Compound & Symmetry & System & Method & Remark & Result \\
\hline
non-crystalline In–Ga–Zn oxide with [In]:[Ga]:[Zn] = 2:1:3 & - & Ga atom (bonded to 4 O; 3.34 Å from the defect) at an O vacancy holding one H (charge -1; as H on metal; the missing O was bonded to 1 In and 3 Zn; nearest metals In at 1.6 Å, Zn at 2.0 Å, Zn at 2.0 Å, Zn at 2.2 Å and Zn at 3.1 Å) & HSE06 on r2SCAN geometries & such values missed their lab check; a learned potential made the glass; it may ionize in a larger cell; metals trap two of the electrons, and in HSE06 such forms are almost never as stable as charge +1 & ⁷¹Ga QCC (C_Q) 12.4 MHz \\
zincblende boron nitride & - & Co replacing B, total magnetization (μB): 2 for q = 0, 3 for q = -1 & HSE06 hybrid DFT & from an extrapolated curve; such barriers missed their lab check, and real ones can be far lower & height of the crossing point above the initial-state minimum in the configuration coordinate diagram, hole capture at q = -1 1.43 eV \\
clean (111) surface of iridium & - & band of the symmetric Co-C stretch of CH bonded to two C and Co (one mode per cell) at the reacting site after the step CoCp(CO)2 → Co(C5H5)(CO)* + CO*, slab model with a cell area of 1.0 nm² & r2SCAN+rVV10 & such values missed their lab check in r2SCAN+rVV10; the product may have lower forms & harmonic vibrational wavenumber ν̃ 431 cm^-1; ν̃_harm with H replaced by ²H 423 cm^-1 \\
gaseous Zr(NEt2) & - & name: (diethylamido)zirconium & binary-encounter-Bethe (BEB) theory on G0W0 levels//ωB97X-D3(BJ) & not checked against measurements; a ground state's spin is unsure & total electron-impact ionization cross section at 50 eV 21.4 Å²; total electron-impact ionization cross section at 70 eV 21.7 Å²; total electron-impact ionization cross section at 100 eV 20.4 Å²; total electron-impact ionization cross section at 200 eV 15.6 Å²; total electron-impact ionization cross section at 500 eV 8.97 Å²; total electron-impact ionization cross section at 1000 eV 5.39 Å² \\
non-crystalline In–Ga–Zn oxide with [In]:[Ga]:[Zn] = 1:2:1 & - & Zn atom (bonded to 3 O; to 4 O without the defect; 1.72 Å from the defect) at an O vacancy (charge 0; the missing O was bonded to 1 In, 1 Ga and 1 Zn; nearest metals Ga at 1.7 Å, Zn at 1.7 Å, In at 2.9 Å, Ga at 3.1 Å and Ga at 3.2 Å) & LAK on r2SCAN geometries & such values missed their lab check; a learned potential made the glass; includes a lasting rearrangement of the glass & C_Q(⁶⁷Zn) 11.4 MHz \\
a Si dangling bond (backed by three O) near the interface of SiO2 on Si0.5Ge0.5(001) strained to Si & - & 3.6 Å into the amorphous SiO2 from interface 2, total charge 0, reaction: Si-H + HF → Si-F + H2 & r2SCAN meta-GGA & one path at one site in one model; the reactants have a lower arrangement; not checked against measurements & activation energy of the forward reaction 1.16 eV; total-energy change from initial to final state -1.48 eV \\
amorphous Ru50Ta50 with one Ru atom replaced by Zn & - & mean of the per-site values & r2SCAN meta-GGA & not checked against measurements; a learned potential made the glass; only 2 sites gave a value & substitutional formation energy referenced to bulk Zn and bulk Ru 0.15 eV \\
monoclinic hafnia & No. 14 & W-vacancy pair (W(Hf)–V(Hf)), total magnetization (μB): 2 for q = +2, 1 for q = +1 & DD-r2SCAN & the same atoms are lower as another defect; the pair isn't bound at some charges; the host also self-traps holes; such values missed their lab check & vertical optical transition energy for hole ionization at q = +2 3.09 eV \\
substitutional Hf on an Ga site near the amorphous HfO2/amorphous InGa3Zn2O8 interface & - & 1.3 Å into the amorphous InGa3Zn2O8 from interface 1, at a site bonded to 5 O, Fermi level at the VBM of amorphous InGa3Zn2O8, against hcp Hf and α-Ga & r2SCAN meta-GGA & one site in one model; includes a wider rearrangement of the stack; not converged with the cell's size; not checked against measurements & defect formation energy in charge state +1 -6.97 eV \\
H3PO4-mediated hydrolytic cleavage of the Si–Si bond of the silicon model cluster SiH2F-SiH3 in water & - & 1 M etchant, 3 more waters treated explicitly, associative channel, distinct from the lowest-lying path found & PBE0-D3(BJ)/SMD//B3LYP-D4 & this method missed its lab check & largest free energy barrier at 25 °C measured from the reactants or any preceding minimum 101.7 kJ mol⁻¹ \\
C-doped InAlP2 (P4̅m2), 6.25% C_P, 1.4×10²¹ cm⁻³ & - & ordered alloy, neutral dopants in a periodic supercell, undoped r2SCAN lattice parameters, without SOC & TASK on r2SCAN geometries & the same calculation in HSE06 missed its lab check; the band edge that is followed isn't the host's outermost in this method & computed Δ(E_C − E_V) of the pristine host with the same density p of jellium-compensated holes 0.064 eV \\
amorphous Ga-Zn oxide (Ga:Zn = 1:2) & - & Zn atom (neighbours O at 1.91, 1.98 and 2.08 Å; H at 1.63 Å; nearest metal Zn at 2.73 Å; 1.63 Å from the defect) at interstitial H (charge -1; as H on metal; nearest metals Zn at 1.6 Å, Zn at 1.7 Å, Zn at 2.0 Å, Zn at 2.7 Å and Zn at 3.4 Å) & HSE06 on r2SCAN geometries & such values missed their lab check; a learned potential made the glass; usually not the lowest form at this charge & C_Q(⁶⁷Zn) 25.6 MHz; electric field gradient asymmetry parameter 0.82 \\
H12Si108 model of a-Si:H with 10% H & - & reaction Si-H + CH3OH → Si-OCH3 + H2 of one molecule with one Si-H bond, one 1.49 Å bond taken for a low-energy product, attacked Si (1 H and 3 Si neighbours) and leaving H (1 Si neighbours) & r2SCAN+rVV10 & not checked against measurements; a learned potential made the glass; some cells of the glass have a lower form & relative energy ΔE of the reactant complex (free gas + empty glass = 0) -0.19 eV \\
clean (110) surface of tungsten & - & O atom (bonded to H and C, and to W of the surface) of intact adsorbed CF3COOH, areal coverage of 0.88 per square nanometer & r2SCAN ΔSCF on r2SCAN+rVV10 geometries & not checked against measurements & O 1s BE shift (adsorbate-free surface WF added, ref. O bound to H and C in CF3COOH gas) -2.93 eV; initial-state part of the O 1s shift (relative to O bonded to H and C in gaseous CF3COOH, after adding the adsorbate-free surface's work function) 0.41 eV; final-state (screening) part of the O 1s shift (relative to O bonded to H and C in gaseous CF3COOH, after adding the adsorbate-free surface's work function) -3.34 eV \\
amorphous Ta2O5 with 4.7 OH per nm² & - & reaction O-H* + O-Ta(NMe2)4* → (O)2Ta(NMe2)3* + HNMe2 (later ligand exchange; following O-H* + Ta(NMe2)5 → O-Ta(NMe2)4* + HNMe2; the grafted Ta is bonded to one O and one OH of the surface), 1.27 nm² cell & HSE06-D3(BJ)//r2SCAN+rVV10 & not checked against measurements; one patch of a glass that a learned potential made & overall reaction energy, products separated 0.09 eV; best-site reaction energy, products separated -0.16 eV; pre-desorption reaction energy (to adsorbed products) -0.92 eV; ΔE_des of the gaseous product 1.01 eV \\
gas-phase dissociative ionization e⁻ + Pt(CO)2(NMe3) → Pt(CO)2 + NMe3⁺ + 2 e⁻ & - & - & PBE0-D3(BJ)//ωB97X-D3(BJ) & not checked against measurements & thermochemical threshold at 0 K 8.21 eV \\
N2H4(ad) → 2 NH2(ad) on Mo(110) (N(CH3)2 precoverage: 4.5 nm⁻²) & - & periodic surface cell of 1.12 square nanometres & r2SCAN+rVV10//rev-vdW-DF2 & the same calculation in rev-vdW-DF2 missed its lab check on clean surfaces' barriers; the barrier may be too high, as the path starts above the reactants' lowest state; the layer rearranges into a higher form than its reference, and a lower one may exist & TS energy shift, covered minus clean surface, gas-referenced 1.62 eV \\
alpha-gallium(III) nitride & - & In-Be pair (In(Ga)–Be(i)), q = +2, point group Cs & RPBE at r2SCAN's lattice & - & ⟨d(Be–N)⟩ over 3 N neighbors of the defect Be 1.667 Å \\
amorphous GaZnO_x (Ga/Zn = 1/1) & - & Zn atom (bonded to 4 O; 3.92 Å from the defect) at interstitial H (charge -1; as H on metal; nearest metals Zn at 1.6 Å, Zn at 1.8 Å, Ga at 2.9 Å, Zn at 3.2 Å and Zn at 3.3 Å) & r2SCAN meta-GGA & such values missed their lab check; a learned potential made the glass; usually not the lowest form at this charge & C_Q(⁶⁷Zn) 16.3 MHz; electric field gradient asymmetry parameter 0.28 \\
gas-phase HF activation by Pt(CH3)2 through oxidative addition to yield PtH(CH3)2F & - & - & PW6B95-D3(BJ)//ωB97X-D3(BJ) & the same calculation in ωB97M-V missed its lab check on activation energies & activation enthalpy ΔH‡ at 298 K for the singlet pathway from isolated reactants 53.0 kJ mol⁻¹ \\
Cu & Fm-3m & randomly placed Zn atoms on Cu sites, 25.0 per 100 lattice sites, atoms at rest, averaged over directions & LDA + Kubo-Greenwood on PBEsol geometries & - & residual resistivity ρ_0 4.1 micro-ohm cm; residual resistivity per unit defect concentration 0.16 μΩ cm per % of sites \\
H/4H-SiC(0001) (1 ML, Si on-top sites) & - & band of the symmetric C-H stretch of CH3 bonded to N (6 modes per cell) at the reacting site after the step Si-H* + Hf(NMe2)4 → Si-Hf(NMe2)3* + HNMe2, slab model with a cell area of 1.0 nm² & rev-vdW-DF2 & the product may have lower forms & average bond length for the stretching mode 1.109 Å \\
non-crystalline In–Ga–Zn oxide with [In]:[Ga]:[Zn] = 5:1:6 & - & Zn atom (neighbours O at 1.94, 1.98 and 2.03 Å; H at 1.74 Å; nearest metal Zn at 3.01 Å; 1.74 Å from the defect) at an O vacancy holding one H (charge +1; as H on metal; the missing O was bonded to 4 Zn; nearest metals Zn at 1.9 Å, Zn at 1.9 Å, Zn at 1.9 Å, Zn at 2.2 Å and Ga at 3.4 Å) & LAK ΔSCF on r2SCAN geometries & not checked against measurements; a learned potential made the glass; without the cell's charged background, about 0.2 eV higher per unit of positive charge & ΔE_B(Zn 2p) with respect to the pristine-film Zn average 0.28 eV \\
amorphous GaZnO_x (Ga/Zn = 1/5) & - & Ga atom (bonded to 4 O; 2.92 Å from the defect) at interstitial H (charge -1; as a hydroxyl; nearest metals Zn at 2.3 Å, Zn at 2.3 Å, Zn at 2.4 Å, Zn at 2.6 Å and Zn at 2.9 Å) & r2SCAN meta-GGA & not checked against measurements; a learned potential made the glass; it may ionize in a larger cell; metals trap two of the electrons, and in HSE06 such forms are almost never as stable as charge +1; includes a lasting rearrangement of the glass; without the cell's charged background, about 0.2 eV higher per unit of positive charge; with the core hole its sign may differ & Ga 1s BE shift (initial state only) vs. mean Ga BE of the defect-free film -0.05 eV; Ga 1s binding energy shift in the initial-state approximation, relative to the same atom without the defect 0.18 eV \\
substitutional Zn on an Si site near the amorphous SiO2/amorphous InGaZnO4 interface & - & within a-SiO2, 0.8 Å beyond interface 2, first shell of 4 O & HISS & one site in one model; a metastable level in HSE06; includes a wider rearrangement of the stack; not converged with the cell's size; the same calculation in HSE06 missed its lab check & -1/-2 CTL referenced to the VBM of amorphous InGaZnO4 2.19 eV \\
silicon–carbon bond scission by the NH2O⁻ ion in water for SiC or SiCO modeled as the cluster SiF3-CH2SiH3 & - & associative attack at 1 molar etchant, with 3 more water molecules included explicitly & DLPNO-CCSD(T)/CBS//B3LYP-D4 plus ωB97M-V/SMD solvation & this method missed its lab check; no saddle was found, so a constrained structure stands in for it & free energy of TS1 with respect to the isolated reactants at 25 °C (Si–O formation with 2 H transfers) 43.8 kJ mol⁻¹ \\
M-phase (P21/c) ZrO2 (-111) film with 6 layers of metal ions and vacuum on both sides & - & no surface passivation, Sc incorporated on Zr sites of the uppermost cation layer, 2 per 44 Å² cell along with 1 oxygen vacancy & LDA on r2SCAN+rVV10 geometries & not checked against measurements & Sc solution energy with bixbyite Sc2O3 as source and monoclinic ZrO2 as sink 0.153 eV per Sc; doping-induced change in the vacuum level difference (dopant-side surface minus opposite surface) -0.68 eV \\
amorphous InZnO_x (In/Zn = 1/2) & - & O atom (bonded to 2 In and 2 Zn; 2.73 Å from the defect) at an O vacancy with one H 2.5 Å away (charge -1; as H on metal; the missing O was bonded to 1 In and 3 Zn; the metals nearest to the vacant site are In at 1.6 Å, Zn at 1.8 Å, Zn at 1.8 Å, Zn at 2.1 Å and In at 3.4 Å) & HSE06 on r2SCAN geometries & such values missed their lab check; a learned potential made the glass; it may ionize in a larger cell; metals trap two of the electrons, and in HSE06 such forms are almost never as stable as charge +1 & oxygen-17 quadrupolar coupling C_Q 2.07 MHz \\
SiO2(101) (α-cristobalite, 4.9 single silanols/nm²) & - & reaction O-Si(SiCl3)Cl2* + N2H4 → O-Si(SiCl3)Cl(NHNH2)* + HCl (co-reactant's ligand exchange; following O-H* + Si2Cl6 → O-Si(SiCl3)Cl2* + HCl; the grafted Si is bonded to one O of the surface; SiCl3 = trichlorosilyl), computational cell spanning 1.63 nm^2 & r2SCAN+rVV10 & the saddle covers only part of the step & vibrational zero-point contribution to the energy barrier from the adsorbed state -0.04 eV; zero-point correction to E_TS − E(separated reactants) 0.08 eV \\
atomic H adsorbed on Si-terminated C54-TiSi2(111) precovered with 1.7 C6H6 per nm² & - & periodic surface cell of 1.82 square nanometres & rev-vdW-DF2 & - & shortest H-Si distance (adsorbate H, surface Si) 1.64 Å; shortest H-Ti distance (adsorbate H, surface Ti) 1.93 Å \\
gaseous In(MeCp)Me & - & name: methyl(methylcyclopentadienyl)indium & binary-encounter-Bethe (BEB) theory on G0W0 levels//ωB97X-D3(BJ) & not checked against measurements & electron-impact ionization rate constant (Maxwellian EEDF, T_e = 2 eV) 1.6e-15 m³/s; electron-impact ionization rate constant (Maxwellian EEDF, T_e = 3 eV) 8.7e-15 m³/s; electron-impact ionization rate constant (Maxwellian EEDF, T_e = 5 eV) 4.3e-14 m³/s; electron-impact ionization rate constant (Maxwellian EEDF, T_e = 10 eV) 1.9e-13 m³/s \\
free-standing monolayer 1H-MoS2 with one Re_Mo substitutional defect and one adsorbed Pt atom & - & - & rev-vdW-DF2 on r2SCAN+rVV10 geometries & the same calculation in r2SCAN+rVV10 missed its lab check; a lower state that displaces an atom of the sheet isn't counted & most favorable site energy, adatom on the perfect sheet as reference -0.16 eV \\